Task: estimate the PET-OMAD-S (machine-learned potential) result for Au$_2$Mo$_3$ (No. 139) (in the Ta$_3$Au$_2$ lattice) (remark: without LO-TO splitting).
Answer: top optical phonon 220 cm-1

Task: estimate the PBEsol result for ScInW2O8 (P-3m1).
Answer: volume 17.8 Å³/atom

Task: estimate the MACE-MPA-0 (machine-learned potential) result for Cd4Zn2Se2Te3S (P1) (+2% biaxial strain in the (100) plane, other dimensions held).
Answer: energy relative to the unstrained cell 7.116 meV/atom and mean in-plane stress, positive in tension 1.808 GPa

Task: estimate the PET-OMat-S (machine-learned potential) result for BaTl2As2 (R-3m) (remark: without LO-TO splitting).
Answer: top optical phonon 156 cm-1

Task: estimate the r2SCAN result for Pb$_3$Mg$_2$S$_3$Se$_2$ (No. 166) (ε$_{biax}$ = +2% in the (10$\bar{1}$0) plane) (remark: without LO-TO splitting).
Answer: top optical phonon 301 cm-1

Task: estimate the vdW-DF3-opt1 result for MoHgO$_4$ (No. 15) (ε$_{biax}$ = +1.2% in the (100) plane).
Answer: energy relative to the unstrained cell 0.864 meV/atom and mean in-plane stress, positive in tension 0.998 GPa

Task: estimate the PBEsol result for In2CO (P-4m2).
Answer: theoretical band gap 0.00 eV

Task: estimate the PBEsol result for TaRuFe4 (F-43m).
Answer: volume 12.0 Å³/atom

Task: estimate the r2SCAN+rVV10 result for CaMgRb2I6 (Pm).
Answer: lowest optical phonon at the zone centre (negative if imaginary) 26.47 cm⁻¹

Q: What does HISS give for Pd2InAl (P4/mmm)?
A: The density of states within about 0.2 eV of the Fermi level is 0.260 states/eV per atom.

Q: What does HSE06 give for ZrWSn2Se3S5 (P1)?
A: The energy of formation is -0.65 eV/atom.

Task: estimate the LDA result for Hf$_3$Ca$_2$O$_8$ (No. 12).
Answer: mean electron mass 0.95 m_e

Task: estimate the LDA result for Zn$_2$Si (No. 164).
Answer: density of states within about 0.2 eV of the Fermi level 0.324 states/eV per atom and mean Fermi velocity 11.95 10⁵ m/s

Task: estimate the vdW-DF-cx result for GaFe$_2$Mn (No. 225) (remark: not the ground state).
Answer: energy of formation -0.14 eV/atom

Q: What does r2SCAN give for Cr$_2$AgScO$_8$ (No. 119) (at 7.5 GPa)?
A: The volume is 11.6 Å³/atom.

Q: What does r2SCAN+D3(BJ) give for Sc$_2$O$_2$IBr (No. 12)?
A: The energy of formation is -3.04 eV/atom.

Q: What does PBEsol give for Al$_6$WNbNi$_4$ (No. 12)?
A: The volume is 13.2 Å³/atom.

Q: What does PET-OMat-S (machine-learned potential) give for Lu2WMo (P4mm)?
A: The energy of formation is 0.14 eV/atom.

Task: estimate the HSE06 result for Hf3Si3N8 (R-3m).
Answer: lowest optical phonon at the zone centre (negative if imaginary) 122.3 cm⁻¹

Task: estimate the vdW-DF3-opt2 result for CH$_4$ (No. 217) (at 0.5 GPa) (remark: doubtful: the pseudopotential, basis or grid may have caused an error).
Answer: lowest optical phonon at the zone centre (negative if imaginary) 193.5 cm⁻¹

Task: estimate the TM result for Ca$_2$SiGeO$_6$ (No. 225) (remark: doubtful: the cell and its end members may not have kept one structure).
Answer: energy of mixing from CaSiO3 and CaGeO3 in the Pm-3m structure 1.662 meV/atom

Task: estimate the r2SCAN result for ZnHgTeSe (Cm).
Answer: mean distance from the Zn site to its 4 nearest neighbours 2.556 Å

Task: estimate the PBEsol result for Sn$_2$SrBr$_5$Cl (No. 8).
Answer: elastic Debye temperature 136.6 K

Task: estimate the PBEsol result for Be$_2$HgCdTe$_4$ (No. 156) (remark: without LO-TO splitting).
Answer: top optical phonon 479 cm-1